DFT results

K<sub>2</sub>H<sub>2</sub>AlOF<sub>5</sub> (space group Cmcm, #63), germanium atom occupying an aluminum lattice site (GeAl), 1 in 4 by HSE06 hybrid DFT -> length of lattice vector a 9.724 Å, lattice parameter b 8.060 Å, unit-cell parameter c 7.675 Å, avg. dopant–NN distance (6 neighbors) 1.990 Å, ΔV<sub>atom</sub>/V<sub>atom</sub> 3.324 %
MgSc2Ni (space group P4/mmm) by r2SCAN meta-GGA -> length of lattice vector a 3.226 Å, unit-cell parameter c 7.483 Å
KAu<sub>2</sub>PSe<sub>4</sub> (space group I222, #23) by r2SCAN meta-GGA -> length of lattice vector a 6.448 Å, lattice parameter b 8.283 Å, unit-cell parameter c 8.544 Å
Ti<sub>3</sub>ZnC<sub>2</sub> MAX phase, hafnium atom occupying a titanium lattice site (HfTi) (3-fold site), 1 in 24 by r2SCAN meta-GGA -> length of lattice vector a 3.074 Å, unit-cell parameter c 18.56 Å, avg. dopant–NN distance (3 neighbors) 2.191 Å, ΔV<sub>atom</sub>/V<sub>atom</sub> 0.790 %